DFT results

[PBE0@PBE] SnSi5Ge6 (space group Cm, no. 8): calculated E_gap = 1.4 eV
[HSE06@PBE] corundum-type gallium(III) oxide, +2.4% equibiaxial strain in (0001), other strain components zero: calculated E_gap = 3.9 eV; vs measured: unstrained Ga2O3 (α, corundum, R-3c): band gap 5.1 eV
[WC] FePtMn2 (space group F-43m): calculated E_gap = 0.0 eV
[PBE+D3(BJ)] SnCdO2 (space group P4mm, no. 99), lattice parameters set to SnZnO2 values: calculated E_gap = 0.4 eV
[HSEsol] Sn2ZrTiO6 (space group R3m, no. 160): calculated E_gap = 3.3 eV
[LAK] Sc2InN3 (space group C2/m), C2/m order with 50% unlike pairs: calculated E_gap = 1.6 eV
[PBE0@PBE] BaMgF2I2 (space group Cm, no. 8): calculated E_gap = 4.4 eV
[GGA-PBE] YScTa2Ga4As4 (space group C222, no. 21), uniaxial strain ∥ [100]: +2%: calculated E_gap = 0.0 eV
[GGA-PBE] BiAlSb2 (space group P-4m2, no. 115): calculated E_gap = 0.0 eV
[r²SCAN] NaLiS (space group P63/mmc): calculated E_gap = 3.8 eV
[HSE06@PBE] Al4P3As (space group Amm2), +2% biaxial strain in the (001) plane, other dimensions held (remark: doubtful: the step to a band edge, which was taken from another method's bands, may not hold here): calculated E_gap = 2.1 eV
[PW91] ScGaN2 (space group P3m1): calculated E_gap = 2.2 eV
[GGA-PBEsol] double perovskite Ba2CaOsO6, (111) biaxial strain, ε = +0.75%: calculated E_gap = 0.0 eV
[SCAN] bismuth ruthenate (space group Fd-3m, no. 227), (001) biaxial strain, ε = +0.5%: calculated E_gap = 0.0 eV
[r²SCAN+rVV10] rhenium hexachloride (space group R-3, no. 148), -3% axial strain along [0001] at fixed cross-section: calculated E_gap = 0.0 eV
[AM05] ScYO3 (space group R3c, no. 161): calculated E_gap = 4.5 eV; vs measured: ScYO3 (amorphous): band gap 6.0 eV (film)